- gas-phase dissociation (SiMe2O)3⁺ → C6H17O3Si3⁺ (SMILES [CH2][Si]1(C)O[Si](C)(C)O[Si](C)(C)O1) (rearranged) + H, parent molecule: hexamethylcyclotrisiloxane: ωB97M-V//ωB97X-D3(BJ) (remark: not checked against measurements) dissociation energy D_0 1.22 eV
- non-crystalline HfO2 with 6.7 surface OH groups per square nanometer, reaction O-H* + Hf(MeCp)2Me(OMe) → O-Hf(MeCp)2Me* + MeOH (Hf(MeCp)2Me(OMe) = methoxo(methyl)bis(methylcyclopentadienyl)hafnium), A = 1.19 nm² per cell: optB88-vdW//r²SCAN+rVV10 (remark: not checked against measurements; one patch of a glass that a learned potential made) energy of the adsorbed products relative to the separated reactants -0.87 eV, energy of the separated products relative to the separated reactants -0.16 eV, ΔE_rxn (separated reactants → separated products, surface annealed) -0.79 eV, energy required to desorb the gaseous product 0.71 eV
- CH3CH2CH3 adsorbed on Ni-terminated δ-Ni2Si(100) (axes b < a < c): detailed balance with unit sticking on r²SCAN+rVV10//rev-vdW-DF2 (remark: the same calculation in rev-vdW-DF2 missed its lab check on binding energies) lg(k_des/s⁻¹) at T = 200 °C 8.8, lg(k_des/s⁻¹) at T = 300 °C 10.0, lg(k_des/s⁻¹) at T = 400 °C 10.8
- isolated neutral Li–Nb atom pair, positive sign corresponds to δ+ on Nb, lowest electronic state obtained: scalar-relativistic r²SCAN electric dipole moment at an internuclear distance of 0.1 Å 0.48 D, electric dipole moment at an internuclear distance of 0.125 Å 0.47 D, electric dipole moment at an internuclear distance of 0.15 Å 0.48 D, electric dipole moment at an internuclear distance of 0.2 Å 0.52 D, electric dipole moment at an internuclear distance of 0.25 Å 0.57 D, electric dipole moment at an internuclear distance of 0.3 Å 0.42 D